Calculations on Ca₃O₆U [R3̄] (at 300 K) with r2SCAN meta-GGA yield a lattice thermal conductivity of 6.2 W/(m K), an isotopically pure lattice thermal conductivity of 6.2 W/(m K), a lattice thermal conductivity in 100 nm grains of 3.9 W/(m K), a lattice thermal diffusivity of 2.8 mm²/s, an isochoric heat capacity of 2.21 MJ/(m³ K) and a heat capacity weighted anharmonic linewidth percent of frequency of 1.6.

Calculations on Ba7Ca2Mn3V2O20 [R-3m] with r²SCAN+U and HSE06 (remark: has imaginary modes) yield an electronic permittivity of 3.94, a refractive index of 1.98, a birefringence of 0.093, a reflectance below the gap of 0.109, an electronic polarisability of 59.9 Å³ per formula unit and a highest polar longitudinal frequency of 951 cm-1.

With r2SCAN meta-GGA, we obtain for CuIrS₄Sn [Imma] a nearest neighbours (Cu–S) of 2.30 Å, a nearest neighbours (Ir–S) of 2.38 Å and a nearest neighbours (Sn–S) of 2.54 Å.

Calculations on As₂S₂Se [P2₁/c] (at 300 K) with r²SCAN+rVV10 yield a cubic forces at classical thermal displacements percent of harmonic of 17, a four phonon percent of heat carrying phonons scattering of 9 and a tunnelling percent of conductivity of 7.

Calculations on CdSSeZn [P3m1] with r2SCAN meta-GGA yield an electronic permittivity of 6.01, an ionic permittivity of 3.63, a refractive index of 2.45, a birefringence of 0.052, a reflectance below the gap of 0.177 and an electronic polarisability of 14.3 Å³ per formula unit.

With r2SCAN meta-GGA, we obtain for CuPdTeO6 [C2/c] a percent change of axes for 1 percent of volume (a) of 0.32, a percent change of axes for 1 percent of volume (b) of 0.04 and a percent change of axes for 1 percent of volume (c) of 0.73.

With r2SCAN meta-GGA, we obtain for BaGeTeO6 [P312] a rms displacement along one axis at 0 K (Ba) of 0.038 Å, a rms displacement along one axis at 0 K (Ge) of 0.035 Å, a rms displacement along one axis at 0 K (Te) of 0.030 Å and a rms displacement along one axis at 0 K (O) of 0.055 Å.

With r²SCAN + SOC, we obtain for GaSe2 [P1] (remark: The undoped crystal's own electrons and holes change the coefficient by 10 μV/K or more up to 10¹⁸ per cm³ at 900 K, and the second set's often at heavier doping and lower temperature too. Those values hang on the gap, and on giving electrons and holes the same relaxation time. r2SCAN usually makes a gap too narrow. HSE06 gives these bands a gap of 1.57 eV) a undoped conductivity over relaxation time (best conducting, 600 K) of 0.00088 ×10¹⁸ per Ω m s, a undoped conductivity over relaxation time (best conducting, 900 K) of 0.050 ×10¹⁸ per Ω m s, a undoped conductivity over relaxation time (second, 600 K) of 0.00030 ×10¹⁸ per Ω m s, a undoped conductivity over relaxation time (second, 900 K) of 0.017 ×10¹⁸ per Ω m s, a undoped conductivity over relaxation time (third, 600 K) of 0.00018 ×10¹⁸ per Ω m s and a undoped conductivity over relaxation time (third, 900 K) of 0.0088 ×10¹⁸ per Ω m s.